Simulation summary

Task: estimate the PBEsol ΔSCF on r2SCAN+rVV10 geometries result for an Al atom (bonded to 2 C and Cl, and to O of the surface) of intact adsorbed AlMe2Cl on non-crystalline Al2O3 carrying 7.2 OH per nm² of surface (at a coverage of 0.90/nm²) (remark: not checked against measurements; one small patch, and a learned potential made the glass; the surface is metastable, as it has a lower form; a bond of the surface opens).
Answer: ΔBE(Al 2p3/2) vs. Al bonded to 2 C and Cl in AlMe2Cl(g) -2.05 eV